DFT results

r²SCAN gives an O atom (bonded to 3 In and 1 Zn; 2.96 Å from the defect) at an O vacancy (charge +2; the missing O was bonded to 2 In and 1 Zn; nearest metals Zn at 2.2 Å, In at 2.3 Å, In at 2.9 Å, Ga at 3.0 Å and In at 3.6 Å) in amorphous In-Ga-Zn oxide (In:Ga:Zn = 10:1:1) (remark: not checked against measurements; a learned potential made the glass; without the cell's charged background, about 0.2 eV higher per unit of positive charge; with the core hole its sign may differ) an initial-state O 1s binding-energy shift (relative to its element's mean in the defect-free film) of 0.38 eV and an initial-state O 1s binding-energy shift (relative to the same atom without the defect) of 0.32 eV.
ωB97X-D3(BJ) gives the homogeneous gas-phase protolytic reaction between Hf(NH2)F3 and NH3 producing Hf(NH2)2F2 and HF a Hf-N distance (new bond in the first product) of 2.03 Å, a Hf-N Mayer bond order (new bond in the first product) of 1.08, a Hirshfeld charge on the Hf in the first product of 0.90 e, a H-F distance (new bond in the second product) of 0.93 Å and a H-F Mayer bond order (new bond in the second product) of 0.97.
r²SCAN gives a Ga atom (neighbours O at 1.82, 1.85 and 1.87 Å; H at 1.57 Å; nearest metal In at 3.24 Å; 1.57 Å from the defect) at interstitial H (charge -1; as H on metal; nearest metals Ga at 1.6 Å, In at 2.4 Å, In at 3.1 Å, In at 3.3 Å and Ga at 3.6 Å) in amorphous InGaO_x (In/Ga = 3/1) (remark: such values missed their lab check; a learned potential made the glass; usually not the lowest form at this charge; includes a lasting rearrangement of the glass) a quadrupole coupling C_Q of ⁷¹Ga of -16.6 MHz and a field-gradient asymmetry η of 0.69.
ωB97M-V//ωB97X-D3(BJ) predicts that the reactant complex of the gas-phase protolysis Rh(Me-amd)(CO)2 + HBr → RhBr(CO)2 + HMe-amd (singlet; HMe-amd: N,N'-dimethylacetamidine, Me-amd: N,N'-dimethylacetamidinate) (remark: not checked against measurements) has an enthalpy at 298 K relative to the separated reactants of -29.9 kJ/mol.
RPBE ΔSCF on r2SCAN+rVV10 geometries predicts that a surface Ir atom (bonded to 9 Ir, and to Cl of the adsorbate; level with the adsorbate-free surface's top heavy atom; one of 5 alike) beside the adsorbed product of the step MoCl5 → MoCl4* + Cl* on bare Ir(111) (coverage 0.98 per nm²) (remark: its lab check passed, but had no case like this; the product may have lower forms) has a core-level Ir 4f7/2 binding energy (from the Fermi level, calibrated to one measured line) of 60.47 eV and a core-level Ir 4f7/2 binding-energy shift (relative to the substrate's own line) of -0.34 eV.
DD-PBE0 on HSE06 geometries predicts that a Ta_Zr-Cl_O pair in monoclinic ZrO2 (space group P21/c) (charge +1, spin 1/2, on the O site with 3 Zr at a mean 2.09 Å, about C1 symmetry, nucleus: Zr with 7 O at 2.04 to 2.25 Å, 3.34 Å from the atom with the most spin) (remark: hardly checked against measurements for such a metal; the isotropic part is numerically unsure by about 3 MHz; the isotropic part lacks core polarization) has an isotropic ⁹¹Zr hyperfine coupling a of -12.8 MHz.
r²SCAN gives a Ga atom (neighbours O at 1.81, 1.82, 1.86 and 1.88 Å; nearest metal Zn at 2.87 Å; 4.73 Å from the defect) at an O vacancy holding one H (charge 0; as H on metal; the missing O was bonded to 1 Ga and 2 Zn; nearest metals Ga at 1.8 Å, Zn at 1.9 Å, Zn at 1.9 Å, Zn at 3.2 Å and Zn at 3.3 Å) in amorphous Ga-Zn oxide (Ga:Zn = 1:5) (remark: a learned potential made the glass; it may ionize in a larger cell; this form is never the stable one in HSE06) a net s spin on the atom (in its PAW sphere) of 0.002 electrons, a net p spin on the atom (in its PAW sphere) of 0.001 electrons and a net d spin on the atom (in its PAW sphere) of 0.001 electrons.
r²SCAN predicts that an O vacancy near the interface of Al-doped HfO2/SiO2 on Si(001) (0.8 Å into the amorphous SiO2 from interface 2, the first interface of SiO2 with HfO2, total charge 0, reaction: Si-Si + H2 → Si-H + H-Si) (remark: one path at one site in one model; may include a change elsewhere in the stack; only H's modes are counted; not checked against measurements) has a zero-point correction to the forward barrier (with hydrogen) of 0.022 eV, a zero-point correction to the forward barrier (with deuterium) of 0.015 eV, a zero-point correction to the reverse barrier (with hydrogen) of -0.115 eV, a zero-point correction to the reverse barrier (with deuterium) of -0.081 eV, a zero-point correction to the reaction energy (with hydrogen) of 0.136 eV and a zero-point correction to the reaction energy (with deuterium) of 0.096 eV.